ωB97X-D3(BJ) gives gaseous SnCl3(NSi2H6)⁻ (doublet, anion of: trichloro(disilylamido)tin) a largest ∠Cl–Sn–N of 101 °.
ωB97X-D3(BJ) gives gaseous SnCl4(py)⁻ (doublet, anion of: tetrachloro(pyridine)tin) a largest ∠Cl–Sn–N of 178 °.
ωB97X-D3(BJ) gives gaseous SnCl4(NMe3)⁻ (doublet, anion of: tetrachloro(trimethylamine)tin) a largest ∠Cl–Sn–N of 178 °.